Li₃Rh₂Ga₃ (R3m) | PET-OMat, on slabs that it relaxed and DFT didn't | mean surface energy of the equilibrium shape, from slabs that a learned potential alone relaxed 0.87 J/m² | share of the equilibrium shape on its main form of face, from slabs that a learned potential alone relaxed 42 % | flatness of the equilibrium shape, from slabs that a learned potential alone relaxed 1.12 | elongation of the equilibrium shape, from slabs that a learned potential alone relaxed 1 | sphericity of the equilibrium shape, from slabs that a learned potential alone relaxed 0.91